Calculations on K6MgH8 [Fm-3m] with r2SCAN yield a dNN(Mg–H) of 2.09 Å and a dNN(K–H) of 2.70 Å.
With r2SCAN, we obtain for Cu4ZnIn [No. 216] a 3d orbital population per Cu atom (occupied states) of 9.8, a band center ε_3d − EF of occupied Cu states of -3.06 eV, a 3d orbital population per Zn atom (occupied states) of 10, a band center ε_3d − EF of occupied Zn states of -7.50 eV, a 5s orbital population per In atom (occupied states) of 1.4 and a band center ε_5s − EF of occupied In states of -5.98 eV.
Calculations on NaAgCeCl6 [P-31c] with r2SCAN+rVV10 yield an electric field gradient asymmetry η at the chlorine nucleus of 0.30, a Cl NQCC (absolute value) of 9.87 MHz and a Cl NQR frequency ν_NQR (highest line) of 5.01 MHz.
With r2SCAN, we obtain for BaTaS3 [P63/mmc] an average atomic basin volume of barium from Bader analysis of 26.7 Å^3, an average atomic basin volume of tantalum from Bader analysis of 12.1 Å^3 and an average atomic basin volume of sulfur from Bader analysis of 26.5 Å^3.